Computed values

Crystal & Space group & System & Theory & Remark & Result \\
\hline
Pt$_{7}$Cu$_{5}$ & C2/m & (010) slab, 4.0 Å film & hybrid DFT (HSE06) & - & WF 4.77 eV \\
Na3Sr3Sb2Bi & P-62m & (10-10) surface, 7.1 Å film & hybrid DFT (HSE06) & - & calculated band gap 0.66 eV \\
V$_{2}$MoTe$_{6}$ & C2/m & 2D slab, 2 layers & optB88-vdW & doubtful & N(E) within ~0.2 eV of E$_{F}$ 0.384 states/eV per atom \\
NbSe$_{2}$ & P6$_{3}$/mmc & substitutional antimony on the selenium site (site 2 of 2), 1 in 32 & r2SCAN+D3(BJ)-ATM+SOC & doubtful: the cells may differ in a second way, such as a distortion that only some of them made, so their differences needn't come from the stated change & substitution energy E$_{sub}$ 2.00 eV \\
H6AsNO4 & I-42d & C substituting for N, 1 in 4 & DFT (r2SCAN) & - & cell spin magnetic moment 1 μ_B \\
Cu$_{2}$HgSnSe$_{2}$S$_{2}$ & Fmm2 & - & LAK & doubtful: it includes the strain energy of another functional's geometry & formation energy per atom -0.35 eV/atom \\
Ta$_{2}$W$_{3}$C$_{5}$ & P$\bar{6}$m2 & - & WC & - & N(E) within ~0.4 eV of E$_{F}$ 0.420 states/eV per atom \\
SrPtSb & P$\bar{6}$m2 & (11$\bar{2}$0) slab, 4.5 Å film & r2SCAN+SOC & doubtful: it includes the strain energy of another functional's geometry & surface energy per unit area 0.75 J m-2 \\
Rh$_{2}$NiZn$_{4}$ & I4/mmm & substitutional gallium on the zinc site, 1 in 16 & DFT (PBEsol) & - & substitution energy E$_{sub}$ -0.67 eV \\
La$_{2}$Ir$_{3}$RhSi$_{4}$ & C222 & substitutional indium on the silicon site (next to 4 Ir and 1 Si), 1 in 12 & DFT (PBEsol) & - & substitution energy E$_{sub}$ 2.02 eV \\
TaW$_{2}$MoSe$_{8}$ & Cm & neutral selenium-on-tungsten antisite (site 2 of 2), 24-atom cell, from the pure elements & rVV10 & - & E$_{form}$ 3.32 eV \\
Y$_{6}$NiI$_{10}$ & P$\bar{1}$ & substitutional titanium on the yttrium site (site 1 of 3), 1 in 12 & r2SCAN+rVV10 & doubtful: it includes the strain energy of another functional's geometry & substitution energy E$_{sub}$ 1.88 eV \\
ZnAlAsS & R3m & (11$\bar{2}$0) slab, 3.9 Å film & HISS & - & calculated band gap 3.72 eV \\
MnCo & Pmma & (100) surface, 5.8 Å film & r2SCAN+SOC & - & magnetization M 2.52 μB per atom \\
Au$_{5}$Ag$_{4}$In$_{2}$ & Pbam & neutral gold-on-indium antisite, 44-atom cell, from the pure elements & hybrid DFT (HSE06) & doubtful: it includes the strain energy of another functional's geometry & E$_{form}$ 0.29 eV \\
PdNi & C2/m & (001) surface, 13.0 Å film & DFT (r2SCAN) & - & N(E) within ~0.2 eV of E$_{F}$ 0.978 states/eV per atom; degree of spin polarisation around E$_{F}$ -74.91 %; maximum local spin moment 0.958 μ_B \\
Zr2Cu2Ga3 & P21/m & neutral Ga-on-Zr antisite (9-fold site), 28-atom cell & r2SCAN+D3(BJ)-ATM & - & N(E) within ~0.4 eV of E$_{F}$ 0.367 states/eV per atom \\
FeCoZn & I4mm & (110) slab, 10.1 Å film & DFT (r2SCAN) & - & WF 4.96 eV \\
Co$_{3}$Ni$_{8}$ & C2/m & (100) slab, 3.8 Å film & DFT (r2SCAN) & - & N(E) within ~0.2 eV of E$_{F}$ 1.106 states/eV per atom; degree of spin polarisation around E$_{F}$ -77.31 %; maximum local spin moment 2.125 μ_B \\
Rb2AcLaS4 & P2/m & I substituting for S (next to 2 Ac, 1 La and 3 Rb), 1 in 16 & hybrid DFT (HSE06) & - & calculated largest gap near E$_{F}$ 3.478 eV; calculated energy gap between occupied and unoccupied states 0.000 eV \\
MgScPt & P31m & Ag substituting for Mg, 1 in 9 & hybrid DFT (HSE06) & - & substitution energy E$_{sub}$ 0.57 eV \\
MgZnSe$_{2}$ & I$\bar{4}$2d & substitutional silver on the magnesium site, 1 in 8 & DFT (PBEsol) & doubtful & cell spin magnetic moment 0.315 μ_B; maximum local spin moment 0.052 μ_B \\
Ca$_{2}$Rh$_{6}$B & Fm$\bar{3}$m & (111) slab, 18.7 Å film & BEEF-vdW & - & N(E) within ~0.2 eV of E$_{F}$ 0.778 states/eV per atom \\
Ti$_{5}$Ir$_{6}$Zn & Immm & (001) slab, 6.2 Å film & optPBE-vdW & doubtful: it includes the strain energy of another functional's geometry & surface energy per unit area 2.41 J m-2 \\
Rb$_{2}$PoCl$_{6}$ & I4/m & (101) slab, 17.9 Å film & LDA (VWN) & doubtful: it includes the strain energy of another functional's geometry & surface energy per unit area 0.06 J m-2 \\
Sr2NiGe2 & C2/m & (010) surface, 4.3 Å film & r2SCAN+SOC & doubtful: it includes the strain energy of another functional's geometry & surface energy per unit area 0.70 J m-2 \\
MoPt$_{2}$Ag & P4/mmm & (110) slab, 3.9 Å film & hybrid DFT (HSE06) & doubtful & N(E) within ~0.2 eV of E$_{F}$ 0.652 states/eV per atom \\
Fe$_{3}$PbGe$_{2}$ & P6/mmm & - & PET-OMat-S (machine-learned potential) & - & formation energy per atom 0.04 eV/atom \\
Hf$_{6}$In$_{2}$S & Fm$\bar{3}$m & (111) slab, 21.0 Å film & PET-OMAD-S+D3(BJ) (machine-learned potential) & - & surface energy per unit area 2.33 J m-2 \\
Mg6AuZn & I4/mmm & (100) surface, 9.1 Å film & DFT (PBEsol) & - & N(E) within ~0.2 eV of E$_{F}$ 0.345 states/eV per atom \\
Cs2TaBr6 & P-3m1 & (0001) surface, 6.3 Å film & DFT (LDA) & - & N(E) within ~0.2 eV of E$_{F}$ 1.205 states/eV per atom \\
HfZrGe2 & Pmc21 & (010) surface, 10.7 Å film & rev-vdW-DF2 & - & N(E) within ~0.2 eV of E$_{F}$ 0.741 states/eV per atom \\